{"compound": "GaN", "system": "magnesium–fluorine defect pair (Mg_Ga–F_i), charge 0, atom: F with 1 N at 1.51 Å and 1 Mg at 1.86 Å, part of the defect", "method": "PBEsol ΔSCF on r²SCAN geometries", "remark": "such values missed their lab check, which had only other elements", "F 1s binding energy minus that of fluorine substituting for nitrogen in charge state +2 [eV]": -0.60}
{"compound": "a-SiO2 carrying 2.1 trimethylsilyloxy groups and 2.1 OH per square nanometre", "system": "F atom (bonded to Hf; one of 4 alike) of intact adsorbed HfF4, areal coverage of 0.69 per square nanometer", "method": "PBEsol ΔSCF on r²SCAN+rVV10 geometries", "remark": "not checked against measurements; one small patch, and a learned potential made the glass; the surface is metastable, as it has a lower form", "F 1s core-electron binding energy shift (ΔCEBE) relative to F bound to Hf in an isolated HfF4 molecule [eV]": -3.05}
{"compound": "HfO2 (amorphous, 6.7 surface OH per nm²)", "system": "F atom (bonded to C; one of 5 alike) of intact adsorbed hexafluoroacetylacetone (enol), areal coverage of 0.84 per square nanometer", "method": "r²SCAN ΔSCF on r²SCAN+rVV10 geometries", "remark": "not checked against measurements; one small patch, and a learned potential made the glass; at best metastable, as a reacted form is lower; a bond of the surface opens", "core-level F 1s binding-energy shift relative to F bonded to C in gaseous Hhfac, a mean over 5 such atoms [eV]": -1.52, "initial-state part of the F 1s shift (relative to F bonded to C in gaseous Hhfac, a mean over 5 such atoms) [eV]": -0.42, "final-state (screening) part of the F 1s shift (relative to F bonded to C in gaseous Hhfac, a mean over 5 such atoms) [eV]": -1.10}
{"compound": "clean m-ZrO2(-111)", "system": "F atom (in C4F4; bonded to C; F-C 1.30 Å) of reacted hexafluorobutadiene (split into C4F4 (on O and Zr) and 2 × F (on Zr)), areal coverage of 0.75 per square nanometer", "method": "PBEsol ΔSCF on r²SCAN+rVV10 geometries", "remark": "not checked against measurements; other products may be lower", "core-level F 1s binding-energy shift relative to F bonded to C in gaseous C4F6, F-C 1.31 Å [eV]": -1.51}